Computed values

When Cl diffusion along the coincidence interface of Ir(111) with Ti-terminated TiN(111) (matched at 16:13 surface cells, rotated by 13.9°, TiN strained by 0.8% and 0.8%) is calculated with r2SCAN (remark: this method missed its lab check; an idealized interface), the Ea along [-101], with any defect formation energy included is 3.83 eV, the Ea along [1-21], with any defect formation energy included is 3.83 eV, the activation energy in the easiest direction minus the bulk value is 0.63 eV and the effective boundary activation energy with segregation, Qgb + E_seg, minus the bulk activation energy (lowest-Q direction) is -1.53 eV. When silicon-site iron in silicon carbodiimide nitride (Aea2, no. 41) (with the pure elements as reservoirs) is calculated with HSE06 (remark: a hybrid suits this metal reservoir poorly; not checked against measurements), the formation energy for EF in the middle of the band gap is 2.99 eV, the preferred defect charge q with the electron chemical potential at mid-gap is -1 e, the E_form at the VBM (q = +1) is 4.93 eV, the E_form at the VBM (q = 0) is 5.00 eV, the E_form at the VBM (q = -1) is 5.88 eV and the E_form at the VBM (q = -2) is 9.71 eV.